Simulation summary

* Sr2CuO3 (distrontium cuprate) in Immm, No. 71, Ba(Sr), site fraction 1/10: DFT-HSE06 density of states within about 0.4 eV of the Fermi level 0.095 states/eV per atom
* HfV3Al2C2 in P3m1, Mo substituting for V (site 3 of 3), 1 in 12: DFT-PBEsol density of states within about 0.4 eV of the Fermi level 0.505 states/eV per atom
* antiperovskite Co3ZnC, Cd(Zn), 12.5% Cd doping: DFT-HSE06 (remark: doubtful: the cell isn't fully relaxed) density of states within about 0.4 eV of the Fermi level 0.156 states/eV per atom, spin polarisation near the Fermi level -23.64 %, net spin moment of the cell 44.7 μB, largest spin moment on one atom 1.955 μB
* platinum indium phosphide (Pt8In2P) in P4/mmm, No. 123: DFT-HSE06 density of states within about 0.4 eV of the Fermi level 0.371 states/eV per atom
* Al5N4As in Cm, No. 8, neutral V(Al) (next to 3 N), supercell of 30 atoms: DFT-r2SCAN density of states within about 0.4 eV of the Fermi level 0.194 states/eV per atom
* intermetallic PdAu4In2 in Cmmm, No. 65, neutral In(Au) (site 2 of 2), supercell of 28 atoms: HISS density of states within about 0.4 eV of the Fermi level 0.292 states/eV per atom
* intermetallic Ca2IrSn8 in P4/mmm, No. 123, neutral Ca(Sn) (site 3 of 3), supercell of 33 atoms: DFT-r2SCAN density of states within about 0.4 eV of the Fermi level 0.391 states/eV per atom
* intermetallic BaZnGa2Al in I-4m2, No. 119, neutral V(Ba), supercell of 25 atoms: SOGGA density of states within about 0.4 eV of the Fermi level 0.390 states/eV per atom